First-principles data

Q: What does PBEsol give for PtAgCuAl [Pmmm, orthorhombic] (remark: without LO-TO splitting)?
A: The top zone-centre optical mode is 256 cm-1.

Task: estimate the PET-OMAD-S (machine-learned potential) result for SnLaCuAsP [Cm, monoclinic] (remark: without LO-TO splitting).
Answer: top zone-centre optical mode 283 cm-1